Computed values

| formula | symmetry | system | functional | result |
|---|---|---|---|---|
| (1 1 0)-oriented LaZnAl surface | C2/m, #12 | thickness t = 15.8 Å | r2SCAN+SOC | DOS near EF (about ±0.2 eV) 0.532 states/eV per atom |
| Ba4Ag2O | P21/m | (100) surface, 14.6 Å film | r2SCAN meta-GGA | surface formation energy 0.52 J/m2 |